First-principles data

amorphous InGaZnO4 (cooled at 270 K/ps), O atom (bonded to 2 Ga and 1 Zn; 2.88 Å from the defect) at interstitial H (charge -1; as a hydroxyl; nearest metals Ga at 2.6 Å, Zn at 2.6 Å, Ga at 2.7 Å, Zn at 2.7 Å and In at 3.0 Å) by LAK on r2SCAN geometries (remark: such values missed their lab check; a learned potential made the glass; it may ionize in a larger cell; metals trap two of the electrons, and in HSE06 such forms are almost never as stable as charge +1; includes a lasting rearrangement of the glass) -> quadrupole coupling C_Q of ¹⁷O 5.24 MHz
CO2/Ir(111), clean surface, intact molecule, surface coverage 0.98 nm^-2 by rev-vdW-DF2 (remark: the same calculation in r2SCAN+rVV10 missed its lab check) -> adsorption energy (negative if bound) -0.17 eV